Simulation summary

r2SCAN gives ZnMn2C (space group R-3m, rhombohedral) (remark: doubtful) a ΔH_f of -0.12 eV/atom. PBEsol gives Al2MoTi3 (space group Cmmm, orthorhombic) a ΔH_f of -0.38 eV/atom. LDA gives RhKSe2 (space group P-3m1, trigonal) (remark: doubtful: it includes the strain energy of another functional's geometry) a ΔH_f of -0.75 eV/atom. PET-MAD-S 1.6 (machine-learned potential) gives AlFrGe (space group P4/nmm, tetragonal) (remark: doubtful: it relaxed to a cell whose proportions differ from the given one's by over 8%) a ΔH_f of -0.25 eV/atom. RPA@r²SCAN predicts that ordered Sr0.5Ca0.5TiF6 (space group R-3m, rhombohedral) has a ΔH_f of -3.70 eV/atom. r2SCAN gives Zn3TeS2 (space group Cmc21, orthorhombic) a ΔH_f of -0.81 eV/atom. rVV10 predicts that Ta2PtTe2Se4 (space group C2/m, monoclinic) has a ΔH_f of -0.50 eV/atom. r2SCAN predicts that MoPAs (space group Cmc21, orthorhombic) has a ΔH_f of -0.43 eV/atom.